DFT results

Mn3Sn (space group P63/mmc) | PBEsol+DMFT | largest screened d-shell local moment in the paramagnetic phase: 2.019 μB | max. d-shell μ_inst: 2.686 μB
Ba2CdWO6 (space group I4/m), Sr substituting for Ba, 1 in 6 | HSE06 hybrid DFT | calculated largest gap near EF: 4.717 eV | calculated HOMO-LUMO energy gap ΔEHL: 4.717 eV
wurtzite-derived BeSiN₂, (100) slab, 10.0 Å film | HSE06 hybrid DFT | calculated lowest direct bandgap: 3.862 eV
Ca₂Mg₄Zn (space group R-3m) | GGA-PBEsol | average volume per atom: 24.8 A^3/atom
Nb₃In (space group Pm-3n), Zn_{Nb}, 1 in 24 | GGA-PBEsol | substitutional energy: 0.01 eV
PbGe₂Br₆ (space group R-3m), neutral V_{Ge}, 36-atom cell | HSE06 hybrid DFT (remark: doubtful: the moment doesn't fit the electron count, so bands are partly filled on this k-mesh) | calculated largest gap near EF: 2.164 eV | calculated HOMO-LUMO energy gap ΔEHL: 0.000 eV | total spin magnetic moment of the cell: 1 μB | maximum site-projected spin moment: 0.088 μB
MnTe₂S₆ (space group C2/m), ultrathin sheet, 2 layers | rVV10 | ionization potential (IP): 5.79 eV
NbV₃N₅ (space group Cm) | PET-MAD-S 1.6 (machine-learned potential) | average volume per atom: 9.9 A^3/atom
BaNi₃ (space group R-3m), (11-20) slab, 12.2 Å film | r2SCAN meta-GGA | surface energy σ: 1.24 J/m²
Hf₃CP (space group Cmcm), S_{C}, 1 in 6 | HSE06 hybrid DFT | mean density of states in a window of roughly ±0.4 eV centred on EF: 0.265 states/eV per atom
MgTiIrAl (space group F-43m), (110) slab, 4.4 Å film | HSE12 | electron affinity χ: 3.88 eV
CuAgHgSiS₄ (space group I-4) | r2SCAN meta-GGA | E_f: -0.46 eV atom⁻¹